Calculated properties

| crystal | symmetry | case | method | remark | result |
|---|---|---|---|---|---|
| tetragonal La$_3$Ag$_2$Zn(1 1 0) surface | #123 | 7.9 Å thick | r2SCAN+SOC | doubtful: it includes the strain energy of another functional's geometry | E$_{surf}$ 0.87 J/m² |
| Sr2GeO4 | Fddd | (010) surface, 7.8 Å film | HISS | - | ionization energy 7.01 eV |
| orthorhombic Mg$_8$Pd$_2$Sn$_3$ | #65 | neutral V$_{Mg}$ (9-fold site), 26-site supercell, all Δμ = 0 relative to the elemental phases | PET-OMat-S (machine-learned potential) | - | formation enthalpy 0.59 eV |
| PtCuAl4 | C2/m | (001) surface, 7.0 Å film | r2SCAN | - | average nearest-neighbor distance ⟨d$_{NN}$⟩ 2.454 Å; slab thickness between the outermost nuclei 5.781 Å; min. internuclear distance 2.420 Å |
| Zr6Cu2PN | C2/m | - | PBEsol | - | ΔE$_f$ -0.78 eV per atom |
| hexagonal SrAuBi(11-20) surface | #187 | 9.5 Å thick | PBEsol | - | work function 3.42 eV |
| tetragonal SrMnPdAs$_2$(1 0 0) surface | #119 | 4.2 Å thick | PBEsol+DMFT | - | computed E$_g$ 0.00 eV |
| orthorhombic Cs$_2$PdS$_2$(0 1 0) surface | #71 | 7.4 Å thick | HSE06 | - | electron affinity χ 1.88 eV |